Calculated properties

Compound & Space group & Case & Method & Remark & Result \\
\hline
MgZn3Se4 & P-43m & scandium-on-magnesium substitution, alloy with an ordered atomic arrangement & DD-RSH-CAM & this method missed its lab check on levels & photoluminescence linewidth at 300 K for recombination of a valence-band hole with the defect in charge state 0 0.31 eV \\
Ga7AlAs8 & F-43m & W on Ga's site, an ordered alloy, on the 4a site with 4 As neighbours at a mean 2.46 Å & HSE06 hybrid DFT & - & photoluminescence linewidth at 300 K for recombination of a valence-band hole with the defect in charge state 0 0.22 eV \\
InAl3As4 & P-43m & molybdenum-on-aluminum substitution, alloy with an ordered atomic arrangement & DD-RSH-CAM & - & PL FWHM (300 K, electron capture, initial charge +1) 0.26 eV \\
MgZnSe2 & P-4m2 & tungsten-on-magnesium substitution, alloy with an ordered atomic arrangement & HSE06 hybrid DFT & - & PL FWHM (300 K, electron capture, initial charge +2) 0.36 eV \\